DFT results

interstitial H close to the interfaces between SiO2 and both polar basal faces of 4H-SiC (model 3) (1.4 Å into the amorphous SiO2 from interface 1, the Si face, (0001), of 4H-SiC against SiO2, bonded to 1 C at charge +1, bonded to 1 C at charge -1) was studied in HSE06 (remark: one site in one model; its rebonding leaves an atom further out short of a bond; this method missed its lab check), where its defect level (0/-1) above EV of a-SiO2 equals 5.33 eV and its (0/-1) charge transition level below the CBM of amorphous SiO2 equals 2.14 eV.
Within HSE06, O vacancy close to the GaN(1-100)/SiO2 interface (2.3 Å into the amorphous SiO2 from interface 1, at a site bonded to 2 Si) (remark: one site in one model; a metastable level; this method missed its lab check) is found to have a defect level (+1/0) above EV of a-SiO2 of 1.89 eV and a (+1/0) charge transition level below the CBM of amorphous SiO2 of 5.58 eV.
interstitial N near the interface of SiO2 on Si(001) (model 2) (1.3 Å into the Si from interface 1, bonded to 3 Si at charge +1, bonded to 3 Si at charge -1) was studied in HSE06 (remark: one site in one model; a metastable level; includes a wider rearrangement of the stack; the defect moves or rebonds away from this site; this method missed its lab check), where its defect level (0/-1) above EV of a-SiO2 equals 4.57 eV and its (0/-1) charge transition level below the CBM of amorphous SiO2 equals 2.90 eV.
Within HSE06, H_i near the SiO2/Si0.75Ge0.25(110) interface, Si0.75Ge0.25 coherently strained to Si (4.3 Å into the amorphous SiO2 from interface 1, bonded to 1 Si at charge +1, bonded to 1 Si at charge -1) (remark: one site in one model; one charge is only metastable; its rebonding leaves an atom further out short of a bond; this method missed its lab check) is found to have a defect level (0/-1) above EV of a-SiO2 of 3.12 eV and a (0/-1) charge transition level below the CBM of amorphous SiO2 of 4.35 eV.